Calculated properties

Within CCSD(T)//ωB97X-D3(BJ), the gas-phase EI fragmentation SiH2(OSiH3) + e⁻ → [SiH(OSiH3)]⁺ + H + 2e⁻ (remark: not checked against measurements) is found to have a thermochemical onset at 0 K of 10.83 eV.
gas-phase negative ion formation via e⁻ + TiF2Cl2 → TiFCl2 + F⁻ was studied in r2SCAN-D4//ωB97X-D3(BJ) (remark: not checked against measurements), where its thermochemical onset at 0 K equals 2.54 eV.
Within B2GP-PLYP-D3(BJ)//ωB97X-D3(BJ), the gas-phase ion-pair formation e⁻ + In(allyl)2 → In(allyl)⁺ + allyl⁻ + e⁻ (remark: not checked against measurements) is found to have a thermochemical onset at 0 K of 6.66 eV.
the gas-phase ion-pair formation e⁻ + Hf(OMe)4(NHMe2) → Hf(OMe)4⁻ + HNMe2⁺ + e⁻ was studied in r2SCAN-D4//ωB97X-D3(BJ) (remark: not checked against measurements), where its thermochemical onset at 0 K equals 9.31 eV.